4H-carborundum, Ru(i) center, net spin 1 μB at charge -1 and 0 μB at charge -2; HISS; configuration-coordinate difference ΔQ between the q = -1 and q = -2 equilibrium geometries: 2.99 amu^½ Å; max. atomic displacement, -1/-2: 0.32 Å
H interstitial close to the Si(110)/SiO2 interface, 3.0 Å into the amorphous SiO2 from interface 2, bonded to 1 O at charge +1, bonded to 1 Si at charge -1; hybrid DFT (HSE06) (remark: one site in one model; one charge is only metastable; its depth differs with its charge; this method missed its lab check; includes rebonding); configuration-coordinate difference ΔQ between the +1 and -1 charge states: 5.4 amu^½ Å
Si (elemental silicon), Al(Si)-C(i) associate, net spin 0 μB at charge +1 and 1 μB at charge 0, in a metastable form at charge +1; hybrid DFT (HSE06) (remark: the same atoms are lower as another defect; one charge would lose its carrier to a band); configuration-coordinate difference ΔQ between the q = +1 and q = 0 equilibrium geometries: 1.35 amu^½ Å; max. atomic displacement, +1/0: 0.16 Å
O interstitial close to the Si(001)/Si2N2O interface, 1.8 Å into the Si from interface 2, bonded to 2 Si at charge 0, bonded to 2 Si at charge -2; hybrid DFT (HSE06) (remark: one site in one model; one charge is only metastable; this method missed its lab check; includes rebonding); configuration-coordinate difference ΔQ between the 0 and -2 charge states: 11.7 amu^½ Å
alpha-quartz silicon(IV) oxide in P3_221, F(O)-S(O) associate, net spin 1 μB at charge 0 and 0 μB at charge -1, in a metastable form at charge 0; HISS (remark: it has rearranged away from the named sites; one charge is never the lowest (negative U)); configuration-coordinate difference ΔQ between the q = 0 and q = -1 equilibrium geometries: 9.46 amu^½ Å; max. atomic displacement, 0/-1: 0.75 Å
wurtzite AlN in P63mc, B on Al's site next to a vacancy of N, net spin 0 μB at charge +1 and 1 μB at charge 0; DFT (r2SCAN); configuration-coordinate difference ΔQ between the q = +1 and q = 0 equilibrium geometries: 1.08 amu^½ Å; max. atomic displacement, +1/0: 0.22 Å
Cu2O in Pn-3m, Cl on O's site, net spin 0 μB at charge +1 and 1 μB at charge 0; hybrid DFT (HSE06) (remark: it has rearranged away from the named sites; one charge is never the lowest (negative U)); configuration-coordinate difference ΔQ between the q = +1 and q = 0 equilibrium geometries: 16.79 amu^½ Å; max. atomic displacement, +1/0: 1.17 Å
β-trisilicon tetranitride in P6_3/m, P(Si)-P(Si) associate, net spin 1 μB at charge +1 and 0 μB at charge 0, in a metastable form at charge 0; DD-r2SCAN (remark: one charge is never the lowest (negative U)); configuration-coordinate difference ΔQ between the q = +1 and q = 0 equilibrium geometries: 2.46 amu^½ Å; max. atomic displacement, +1/0: 0.50 Å
m-zirconium(IV) oxide, Bi(Zr) center, net spin 1 μB at charge 0 and 0 μB at charge -1; HISS (remark: one charge is never the lowest (negative U)); configuration-coordinate difference ΔQ between the q = 0 and q = -1 equilibrium geometries: 1.46 amu^½ Å; max. atomic displacement, 0/-1: 0.15 Å
interstitial-type N defect near the boundary of a SiO2 layer on Si3N4, 1.1 Å into the amorphous SiO2 from interface 2, bonded to 1 N + 1 Si at charge +1, bonded to 3 Si at charge -3; hybrid DFT (HSE06) (remark: one site in one model; a metastable level; includes a wider rearrangement of the stack; the defect moves or rebonds away from this site; not converged with the cell's size; this method missed its lab check; includes rebonding); configuration-coordinate difference ΔQ between the -1 and -2 charge states: 13.0 amu^½ Å
C in Fd-3m, Mg on C's site, net spin 1 μB at charge -1 and 0 μB at charge -2; HISS; configuration-coordinate difference ΔQ between the q = -1 and q = -2 equilibrium geometries: 0.39 amu^½ Å; max. atomic displacement, -1/-2: 0.07 Å
cubic yttrium sesquioxide in Ia-3, Ti(Y) center, on the Y site with 6 O neighbours at a mean 2.28 Å, net spin 1 μB at charge 0 and 2 μB at charge -1; hybrid DFT (HSE06); configuration-coordinate difference ΔQ between the q = 0 and q = -1 equilibrium geometries: 1.69 amu^½ Å; max. atomic displacement, 0/-1: 0.16 Å
tetragonal rutile SnO2, Re on Sn's site, net spin 2 μB at charge +1 and 3 μB at charge 0; DD-r2SCAN; configuration-coordinate difference ΔQ between the q = +1 and q = 0 equilibrium geometries: 1.33 amu^½ Å; max. atomic displacement, +1/0: 0.10 Å
HfO2 in Pca21, In on Hf's site, net spin 0 μB at charge -1 and 1 μB at charge -2; DFT (r2SCAN) (remark: one charge is never the lowest (negative U); one charge would lose its carrier to a band); configuration-coordinate difference ΔQ between the q = -1 and q = -2 equilibrium geometries: 1.56 amu^½ Å; max. atomic displacement, -1/-2: 0.16 Å
α-aluminum(III) oxide in R-3c, C(O)-v(O) associate, net spin 1 μB at charge +1 and 0 μB at charge 0, in a metastable form at charge +1; HISS; configuration-coordinate difference ΔQ between the q = +1 and q = 0 equilibrium geometries: 1.53 amu^½ Å; max. atomic displacement, +1/0: 0.15 Å
GaAs (gallium monoarsenide), Si(As)-v(As) associate, net spin 1 μB at charge -1 and 0 μB at charge -2, in a metastable form at charge -1; HISS (remark: one charge is never the lowest (negative U); the pair isn't bound at some charges); configuration-coordinate difference ΔQ between the q = -1 and q = -2 equilibrium geometries: 9.98 amu^½ Å; max. atomic displacement, -1/-2: 0.77 Å
V_As near the interface of coherently strained Al0.25Ga0.75As on GaAs(001), 9.2 Å into the GaAs from interface 1, at a site bonded to 4 Ga; hybrid DFT (HSE06) (remark: one site in one model; the defect moves or rebonds away from this site; not converged with the cell's size; this method missed its lab check; includes rebonding); configuration-coordinate difference ΔQ between the -1 and -3 charge states: 21.5 amu^½ Å
BN (boron nitride) in F-43m, B(i) center, net spin 1 μB at charge 0 and 0 μB at charge -1; DFT (r2SCAN); configuration-coordinate difference ΔQ between the q = 0 and q = -1 equilibrium geometries: 0.41 amu^½ Å; max. atomic displacement, 0/-1: 0.04 Å
oxygen vacancy (V_O) in the vicinity of the SiO2/Ge(001) interface, 5.3 Å into the amorphous SiO2 from interface 2, at a site bonded to 2 Si; hybrid DFT (HSE06) (remark: one site in one model; one charge is only metastable; this method missed its lab check; includes rebonding); configuration-coordinate difference ΔQ between the +1 and 0 charge states: 10.9 amu^½ Å
InGaZnO4 in P2/m, Sn on Ga's site next to a vacancy of Ga, with its cations ordered, net spin 1 μB at charge +1 and 2 μB at charge 0, in a metastable form at charge +1; DD-r2SCAN (remark: may be a broken-symmetry spin state; one charge is never the lowest (negative U); the spin is unsure); configuration-coordinate difference ΔQ between the q = +1 and q = 0 equilibrium geometries: 3.00 amu^½ Å; max. atomic displacement, +1/0: 0.15 Å
bixbyite diindium trioxide in Ia-3, Mg(In)-v(In) associate, on the In site with 6 O neighbours at a mean 2.18 Å and the In site with 6 O neighbours at a mean 2.19 Å, net spin 3 μB at charge +1 and 2 μB at charge 0; hybrid DFT (HSE06) (remark: the same atoms are lower as another defect); configuration-coordinate difference ΔQ between the q = +1 and q = 0 equilibrium geometries: 2.95 amu^½ Å; max. atomic displacement, +1/0: 0.16 Å
antiferrodistortive strontium titanium trioxide, Mo(Ti) center, net spin 1 μB at charge +1 and 2 μB at charge 0; DD-r2SCAN (remark: depends on the cell's size; may include a distortion of the host itself); configuration-coordinate difference ΔQ between the q = +1 and q = 0 equilibrium geometries: 1.84 amu^½ Å; max. atomic displacement, +1/0: 0.12 Å
wurtzite GaN in P63mc, Ca on Ga's site next to Cd on Ga's site, net spin 1 μB at charge +1 and 0 μB at charge 0; DD-r2SCAN (remark: the spin is unsure; may be a broken-symmetry spin state); configuration-coordinate difference ΔQ between the q = +1 and q = 0 equilibrium geometries: 1.35 amu^½ Å; max. atomic displacement, +1/0: 0.07 Å
Zn-on-Si substitutional defect near the amorphous SiO2/amorphous InGaZnO4 heterointerface, 2.1 Å into the amorphous SiO2 from interface 2, at a site bonded to 4 O; hybrid DFT (HSE06) (remark: one site in one model; a metastable level; includes a wider rearrangement of the stack; involves a charge at which the stack's own anions bond to each other; not converged with the cell's size; this method missed its lab check; includes rebonding); configuration-coordinate difference ΔQ between the 0 and -1 charge states: 27.6 amu^½ Å